DFT results

According to r²SCAN+rVV10, rhombohedral BiGaSnTe [R3m] has a density of states N(E) averaged over approximately E_F ± 0.4 eV of 0.087 states/eV per atom.

According to r²SCAN, a neutral cobalt-on-nickel antisite (site 5 of 5) in orthorhombic Co3Ni5 [Pmm2] (32-atom cell) has a density of states N(E) averaged over approximately E_F ± 0.4 eV of 1.026 states/eV per atom, a spin polarisation of the electronic states near the Fermi level of -73.88 %, a total spin moment m_s of the cell of 37.95 Bohr magnetons and a largest single-site spin moment (m_max) of 1.973 Bohr magnetons.

According to GGA-PBEsol, a neutral titanium-on-tantalum antisite in rhombohedral ordered TiTa0.5Nb0.5C2 [R-3m] (32-atom cell) has a density of states N(E) averaged over approximately E_F ± 0.4 eV of 0.295 states/eV per atom.

At the GGA-PBEsol level, a neutral lanthanum-on-aluminum antisite in tetragonal AlLa2Mg [P4/mmm] (32-atom cell) shows a density of states N(E) averaged over approximately E_F ± 0.4 eV of 0.906 states/eV per atom.

At the r²SCAN level, a neutral germanium monovacancy (site 3 of 3) in monoclinic Ge5Se6 [C2/m] (33-atom cell) shows a density of states N(E) averaged over approximately E_F ± 0.4 eV of 0.409 states/eV per atom.

At the WC level, tetragonal Al2NiO4 [I4_1/amd] shows a density of states N(E) averaged over approximately E_F ± 0.4 eV of 0.432 states/eV per atom, a spin polarisation of the electronic states near the Fermi level of -99.98 % and a largest single-site spin moment (m_max) of 1.591 Bohr magnetons.

At the GGA-PBEsol level, orthorhombic Co6HfSi6Ti2 [Fmmm] shows a density of states N(E) averaged over approximately E_F ± 0.4 eV of 0.602 states/eV per atom.

According to HSE, trigonal Co3Ni2Pd5 [P3m1] (remark: doubtful: the cells may be in different spin or electronic states, so their differences needn't come from the stated change) has a density of states N(E) averaged over approximately E_F ± 0.4 eV of 0.457 states/eV per atom and a spin polarisation of the electronic states near the Fermi level of -45.81 %.

At the r²SCAN level, a strontium-for-calcium substitution in hexagonal CaCuSb [P6_3/mmc] (1 in 8) shows a density of states N(E) averaged over approximately E_F ± 0.4 eV of 0.193 states/eV per atom.

At the GGA-PBEsol level, Ba2Ru2AsP [Imma] shows a density of states N(E) averaged over approximately E_F ± 0.4 eV of 0.670 states/eV per atom, a G_Hill of 20.76 GPa, a VRH Young's modulus of 51.72 GPa, a frequency of the highest optical mode at Γ in the computed cell of 378.0 cm^-1, an enthalpy of mixing ΔH_mix from the P4/nmm end members BaRuP and BaRuAs of 1.839 meV/atom and a Poisson's ratio (Hill) of 0.245.

According to r²SCAN, cubic HfMn2Ta [Fm-3m] has a density of states N(E) averaged over approximately E_F ± 0.4 eV of 0.731 states/eV per atom, a spin polarisation of the electronic states near the Fermi level of -51.29 % and a largest single-site spin moment (m_max) of 0.546 Bohr magnetons.

According to LDA, a silicon-for-germanium substitution (site 3 of 3) in tetragonal Ge4InSr2Zn3 [P-4m2] (12.5% Si) (remark: doubtful: the k-mesh, or the interpolation on it, may be too coarse) has a density of states N(E) averaged over approximately E_F ± 0.4 eV of 0.199 states/eV per atom.

According to HSE03, tetragonal IrNbNiZn [I-4m2] (remark: doubtful: the average over energy may be far from the value at the Fermi level itself, and can even change the other way) has a density of states N(E) averaged over approximately E_F ± 0.4 eV of 0.353 states/eV per atom.

According to HSE, triclinic HfNTi4 [P-1] has a density of states N(E) averaged over approximately E_F ± 0.4 eV of 0.502 states/eV per atom.

According to OFR2, monoclinic Ge2Pd3Pt [C2/c] has a density of states N(E) averaged over approximately E_F ± 0.4 eV of 0.212 states/eV per atom.

At the HSE level, a chlorine-for-selenium substitution in rhombohedral Bi2PtSe [R-3m] (1 in 7) shows a density of states N(E) averaged over approximately E_F ± 0.4 eV of 0.418 states/eV per atom.